Formula  Space group  Case  Functional  Remark  Result  measured
Pt7NiGe2Si6  Pm  uniaxial [100] strain of -0.8%  LDA  -  calculated Eg 0.00 eV  -
Hf3SSe5  R3  -1% biaxial strain in the (0001) plane  rev-vdW-DF2  -  energy relative to the unstrained structure 2.320 meV atom⁻¹; avg. in-plane stress (+ = tension) -1.472 GPa  -
SrMnO3  P63/mmc  on the lattice of BaMnO3  HSE06  -  maximum atom-resolved spin moment 3.000 μB  unstrained SrMnO3 (cubic, Pm-3m): ordered moment = 2.6 μB (for Mn, 77 K)
ordered Ge0.5Si0.5C  P-4m2  under biaxial strain of -0.75% in the (001) plane  SevenNet-0+D3(BJ) (machine-learned potential)  -  cell volume per atom 11.0 Å³ per atom  -
Cu2GaAlO4  P2/m  at 5 GPa  PBE+D3  doubtful  orientationally averaged effective hole mass (harmonic average) 1.064 m_0  -
Na2AgSn  P6_3/mmc  uniaxial [0001] strain of +1.5%  PBE  -  mean transverse strain ε_trans -0.174 %  -
In2AlPAs2  Cm  -  PBEsol  -  electron effective mass 0.04 m_0  -
Hf3MoC2N2  P4mm  -  MACE-MPA-0 (machine-learned potential)  -  cell volume per atom 11.7 Å³ per atom  -